| crystal | space group | case | method | remark | result |
|---|---|---|---|---|---|
| a Si dangling bond (backed by three O) near the interface of SiO2 on Si(110) | - | 4.3 Å into the amorphous SiO2 from interface 2, total charge 0, reaction: Si• + H2O → Si-OH + H | RPBE | one path at one site in one model; an end point may not be fully relaxed; not checked against measurements | energy of the initial state relative to the neutral dangling bond alone and H2O in the gas 0.58 eV |
| beta-silicon nitride | P63/m | Rh_Si, +1 charge state, 1 × 10²⁰ defects per cm³, excluding scattering by free carriers, isotropic average | PBEsol (partly with r²SCAN force constants) + T-matrix and Boltzmann transport | the same calculation in r2SCAN missed its lab check on dopants that give free carriers; the defect's scattering is probably a little low; may not be converged in the phonon mesh; this method makes the pure crystal's conductivity far too high | lattice thermal conductivity at 200 K 67.3 W/(m K); lattice thermal conductivity at 400 K 43.3 W/(m K); lattice thermal conductivity at 600 K 32.7 W/(m K) |
| w-aluminum nitride | - | Sc_Al-N_i pair, charge +1, Cs symmetry, local vibrational mode: the only one, mainly a stretch of N-N | r²SCAN | - | share of the mode's kinetic energy (on the defect's N) 0.54; share of the mode's kinetic energy (on an N 1.26 Å from the defect's N) 0.46; angle of the motion from the c axis (for the defect's N) 82 degrees |
| hydroxylated α-Al2O3(0001) surface bearing 15.3 bridging OH per nm² | - | reaction OH* + N2H4 → NHNH2* + H2O (surface group's replacement), A_cell = 1.37 nm² | HSE06-D3(BJ)//r²SCAN+rVV10 | not checked against measurements | adsorption energy before reaction (negative if bound) -0.67 eV; reaction energy (from the separated reactants to the separated products, at the best site found) 0.61 eV |
| IrO2 (iridium oxide) | P42/mnm | S_i, minimum-energy S_O kick-out configuration, S adjacent to 1 O, O host atoms displaced from lattice sites, S from S2 gas | RPBE on rescaled r²SCAN geometries | not checked against measurements | solution energy (without zero-point energy) 3.87 eV; solution energy (with zero-point energy from r2SCAN) 3.95 eV |
| monoclinic HfO2(-111) hydroxylated to 2.3 terminal OH/nm² and 2.3 bridging OH/nm² | - | reaction OH* + tBuOH → OtBu* + H2O (surface group's replacement), A_cell = 1.31 nm² | transition-state theory on HSE06-D3(BJ)//r²SCAN+rVV10 | not checked against measurements; a lower path may exist; the barrier may be largely the molecule's release from another site; the products lie above the transition state | log10 of the rate constant of crossing the barrier in s⁻¹ (from the adsorbed state, 100 °C) 8.1; log10 of the rate constant of crossing the barrier in s⁻¹ (from the adsorbed state, 200 °C) 9.2; log10 of the rate constant of crossing the barrier in s⁻¹ (from the adsorbed state, 300 °C) 9.9; log10 of the rate constant of crossing the barrier in s⁻¹ (from the adsorbed state, 400 °C) 10.4 |
| loss of one H atom from adsorbed AlHF to the Pt(111) surface, leaving AlF* and H* | - | - | harmonic transition-state theory on r²SCAN+rVV10//rev-vdW-DF2 | the same calculation in rev-vdW-DF2 missed its lab check on barriers; the saddle is mainly another motion than the bond's breaking | log10 of the forward rate constant in s⁻¹ (200 °C) 11.9; log10 of the forward rate constant in s⁻¹ (300 °C) 12.0; log10 of the forward rate constant in s⁻¹ (400 °C) 12.1; log10 of the backward rate constant in s⁻¹ (300 °C, per site at unit coverages) -1.8 |
| short-circuited TiN(111)/Hf0.5Zr0.5O2(001)/TiN(111) capacitor with a polar Pca2_1 film and N-terminated electrodes | - | 8 cation layers thick, ordered alloy, rock-salt TiN strained to match the film, abrupt interfaces, single domain, polarization referenced to cubic fluorite, 1/2 extra O per outermost cation at the top interface, polarization pointing toward that interface | r²SCAN+rVV10 | not checked against measurements; an electrode reconstructed | out-of-plane zero-field polarization of the structure in the film's middle (counted from cubic fluorite) 58.2 μC/cm²; electric displacement field in the film's middle 59.3 μC/cm²; out-of-plane strain in the film's middle (relative to the bulk at the same in-plane lattice) -0.2 % |
| amorphous In-Ga-Zn oxide (In:Ga:Zn = 2:1:2) | - | O atom (bonded to 2 Ga and 2 Zn; 3.08 Å from the defect) at an O vacancy (charge +2; the missing O was bonded to 2 In and 1 Zn; nearest metals In at 2.2 Å, In at 2.3 Å, Zn at 2.5 Å, Zn at 2.9 Å and Ga at 3.5 Å) | HSE06 on r²SCAN geometries | such values missed their lab check; a learned potential made the glass | quadrupole coupling C_Q of ¹⁷O -3.30 MHz |
| the reaction Si2Cl6* → SiCl2SiCl3* + Cl* on Si-terminated PtSi(011) (axes b < a < c) precovered with 15.8 Si per nm² | - | 1.58 nm² cell | harmonic transition-state theory on RPBE//rev-vdW-DF2 | the search may have missed a lower arrangement of the layer; DFT didn't follow the whole path; may be too fast, as any rise to the separated fragments isn't counted; the reactant is unbound in this method, so this means little | log10 of the forward rate constant in s⁻¹ (200 °C) 3.5; log10 of the forward rate constant in s⁻¹ (300 °C) 5.0; log10 of the forward rate constant in s⁻¹ (400 °C) 6.1 |
| a-SiO2 with 4.1 surface OH sites per nm² | - | band of the Si-O stretch of OH bonded to Si (mixed with the bend of OH bonded to Si; motion of the slab's own bonds; the higher in wavenumber of 2 such; one mode per cell) at the reacting site before the step O-H* + Hf(NEtMe)4 → O-Hf(NEtMe)3* + HNEtMe, 1.5 nm² per periodic cell | rev-vdW-DF2 | such values missed their lab check in r2SCAN+rVV10; one small patch, and a learned potential made the glass | harmonic wavenumber 1039 cm-1 |
| HF adsorbed on Rh(111) with an F precoverage of 9.9 nm⁻² | - | slab cell with a surface area of 1.01 nm² | RPBE//rev-vdW-DF2 | the same calculation in rev-vdW-DF2 missed its lab check on clean surfaces; an adsorbed state may be short-lived | adsorption energy (negative if bound) -0.22 eV |
| a shorted capacitor of wurtzite Al0.67Sc0.33N (0001) between Mo(110) electrodes | - | 8 cation planes thick, ordered alloy with zigzag chains of the rarer cation, bcc Mo strained to fit the film, abrupt single-domain model, with Ru in place of the metal of the electrode's first plane at its top interface, polarized away from the top interface, at the interface that the polarization points toward | r²SCAN+rVV10 | not checked against measurements; an electrode reconstructed | distance from the film's outermost cations to the electrode's first plane 2.59 Å; buckling of the electrode's first plane 0.46 Å; Bader charge of the nearer half of the electrode -3.12 e/nm²; mean Bader charge of the film's outermost N -2.21 e; greatest height of the film's N beyond its outermost cations -0.29 Å |
| Ga-Zn-O in the amorphous phase (Ga:Zn at. ratio 1:5) | - | O atom (bonded to 1 Ga and 3 Zn; 3.81 Å from the defect) at interstitial H (charge +1; as a hydroxyl; nearest metals Zn at 2.5 Å, Ga at 2.5 Å, Zn at 2.5 Å, Zn at 2.6 Å and Zn at 2.7 Å) | r²SCAN | not checked against measurements; a learned potential made the glass; without the cell's charged background, about 0.2 eV higher per unit of positive charge; with the core hole its sign may differ | initial-state O 1s binding-energy shift (relative to its element's mean in the defect-free film) 0.54 eV; initial-state O 1s binding-energy shift (relative to the same atom without the defect) 0.30 eV |
| fourth transition state in the aqueous cleavage of the Si-N bond of Si(NH2)(OH)2-N(SiH3)2 (a cluster model of silicon nitride) by two HF | - | 3 further explicit waters, etchant at 1 mol/L, its parts already together, associative path; at this point: 3 H transfers | B3LYP-D4/C-PCM | - | Si-N distance (bond to the leaving group) 1.905 Å; magnitude of the imaginary frequency 391 cm-1 |
| hydrogen interstitial (H_i) in a-In-Al-Zn-O with In:Al:Zn = 3:1:2 | - | site mean | HISS | a learned potential made the glass; not checked against measurements; leaves out levels buried in the valence band, so may be too shallow; some of its traps are shallow in r2SCAN, and may ionise in a larger cell | filled Kohn-Sham defect level relative to the conduction band minimum (charge -1, as a hydroxyl beside two trapped electrons) -1.16 eV |